Computed values

At the HISS level, Mo1 Ti4 in I4/m, No. 87 shows a theoretical VBM–CBM gap of 0.00 eV. According to vdW-DF, a cadmium-for-zinc substitution (next to 6 Ag and 4 Zn) in Ag7 Sr1 Zn5 in C2, No. 5 (1 in every 10 substituted) (remark: doubtful: it includes the strain energy of another functional's geometry) has a substitutional energy of 0.13 eV. According to DFT (r2SCAN), Ti substituting for Nb (next to 2 Nb, 4 Ni and 6 Rh) in NbRhNi in Amm2 (25% Ti) has a unit-cell edge length a of 3.870 angstrom, a unit-cell parameter b of 3.564 angstrom, a c-axis lattice parameter of 12.03 angstrom, an average nearest-neighbor distance at the 12-coordinate dopant site of 2.721 angstrom and a relative change in volume per atom of -1.459 %. According to MS0, a germanium-for-bismuth substitution (site 3 of 3) in Bi3 In1 Te6 in Cm, No. 8 (1 in every 9 substituted) (remark: doubtful: it includes the strain energy of another functional's geometry) has a substitutional energy of 0.79 eV. At the MACE-MPA-0 (machine-learned potential) level, Cr1 Ni1 P2 Sr1 in I-4m2, No. 119 shows a bulk modulus B of 56 GPa. According to rev-vdW-DF2, Al1 Mo1 N2 in P3m1, No. 156 has a DOS within ~0.4 eV of EF of 0.625 states/eV per atom. According to AM05, the As2 S1 Sc3 (010) surface in Immm, No. 71 (t_film = 10.7 Å) (remark: doubtful) has a DOS within ~0.2 eV of EF of 0.264 states/eV per atom. According to DFT (r2SCAN), Pb4SSe3 in C2/m has a unit-cell edge length a of 14.37 angstrom, a unit-cell parameter b of 4.332 angstrom, a c-axis lattice parameter of 7.503 angstrom, a theoretical density of 7.927 g/cm^3, an average nearest-neighbor distance of 3.038 angstrom and a conventional unit cell angle β of 100.0 deg. According to DFT (PBEsol), the Co1 Ni2 Zn1 (100) surface in I4/mmm, No. 139 (t_film = 3.5 Å) has a workfunction of 4.69 eV. According to r2SCAN+D3(BJ)-ATM+SOC, a neutral antimony vacancy (next to 3 Al and 1 Ga) in ordered Ga0.75Al0.25As0.75Sb0.25 in R3m, No. 160 (48-atom supercell, referenced to the pure elements) (remark: doubtful: it includes the strain energy of another functional's geometry) has a formation energy E_f of 2.80 eV. According to DFT (r2SCAN), a neutral hydrogen interstitial in La2 Li1 O6 Ru1 in P21/c, No. 14 (supercell size: 40 atoms) (remark: not the ground state) has a maximum atomic displacement in the host lattice of 0.323 angstrom. According to DFT (PBEsol), the Ni3 Rh2 (001) surface in Immm, No. 71 (t_film = 19.2 Å) has a specific surface energy of 2.55 J/m2.